Si(111):H (one H per top Si atom) after 7.8 nm⁻² of the H is displaced by I, removal of one surface atom as SiI(g), cell area 1.15 nm² by HSE06//r2SCAN+rVV10 (remark: not checked against measurements; an upper bound) → removal energy (at the easiest site found, with any ligands taken from the surface) 5.51 eV
initially clean monoclinic HfO2(-111) with 6.9 × 10¹⁴ O atoms per cm² replaced, each by 2 Br atoms, removal of one surface atom as HfBr4(g), cell area 1.31 nm² by rev-vdW-DF2//r2SCAN+rVV10 (remark: not checked against measurements; a rebuilt layer, which a real surface needn't reach; an upper bound) → removal energy (at the easiest site found, with any ligands taken from the surface) 0.23 eV